Calculations on LuGaAl$_{2}$O$_{6}$ in R3, rhombohedral (-1.2% biaxial strain in the (10-10) plane) with GGA-PBE yield a volume of 10 Å^3/atom.
With MACE-MPA-0 (machine-learned potential), we obtain for wurtzite GaAs (-1.5% biaxial strain in the (0001) plane) an E(ε) − E(0) of 5.058 meV per atom and a half-trace of the in-plane stress tensor (compression negative) of -2.337 GPa.
With GGA-PBEsol, we obtain for Cu$_{2}$O in Pn-3m, cubic (+4.5% biaxial strain in the (001) plane) (remark: doubtful) a half-trace of the in-plane stress tensor (compression negative) of 1.914 GPa.
With DFT-LDA, we obtain for SrAl2TiO6 in I-42m a volume of 10 Å^3/atom.
Calculations on Li$_{2}$Pt$_{5}$Zn$_{5}$ in Cmm2, orthorhombic (-0.5% biaxial strain in the (001) plane) with GGA-PBEsol yield a cell parameter a of 5.312 Å, a unit-cell parameter b of 8.456 Å, a cell parameter along the c axis of 8.721 Å, a density of 11.16 g/cm³, a ⟨d$_{NN}$⟩ of 2.547 Å and a min. Pt–1NN distance of 2.501 Å.
With PET-OMAD-S+D3(BJ) (machine-learned potential), we obtain for ordered InAs$_{0.5}$Sb$_{0.5}$ in P-4m2, tetragonal (-2.25% biaxial strain in the (100) plane, other dimensions held) an E(ε) − E(0) of 12.34 meV per atom and a half-trace of the in-plane stress tensor (compression negative) of -3.022 GPa.
With GGA-PBE, we obtain for NbVO4 in Cmmm an E$_{f}$ of -2.5 eV atom⁻¹.
Calculations on SiSn in P3m1 with GFN1-xTB (tight binding) yield a volume of 27 Å^3/atom.
With HSE06@PBE, we obtain for KBaZrNbO$_{6}$ in F-43m, cubic (+1.6% biaxial strain in the (001) plane, other dimensions held) a calculated bandgap energy of 4.1 eV.
Calculations on Ta3WC4 in Pm-3m with MACE-MPA-0 (machine-learned potential) yield a longitudinal wave velocity of the polycrystalline aggregate of 6.677 km/s, a S-wave velocity of the polycrystalline material of 3.624 km/s and a θ$_{D}$ from elastic constants of 541.7 K.
With MACE-MPA-0 (machine-learned potential), we obtain for YVAs$_{2}$ in P4/mmm, tetragonal (+1.5% biaxial strain in the (001) plane) an E(ε) − E(0) of 5.432 meV per atom and a half-trace of the in-plane stress tensor (compression negative) of 2.639 GPa.
With DFT-LDA, we obtain for Ga$_{6}$AlSb$_{7}$ in Imm2, orthorhombic a directional harmonic mean hole mass ⟨1/m$_{h}$*⟩⁻¹ of 0.050 m_e.
Calculations on O3-NaCrO$_{2}$ in R-3m, rhombohedral (at 5 GPa) with GGA-PBE yield a volume of 10 Å^3/atom.
Calculations on RbAgVO$_{3}$ in Cmcm, orthorhombic with PBE+U yield an E$_{f}$ of -1.8 eV atom⁻¹.
With GGA-PBE, we obtain for a sheet of P (-1.6% biaxial strain in its plane) a calculated bandgap energy of 0.8 eV.
Calculations on RuCoAl$_{2}$ in P4/mmm, tetragonal with revPBE yield a volume of 13 Å^3/atom.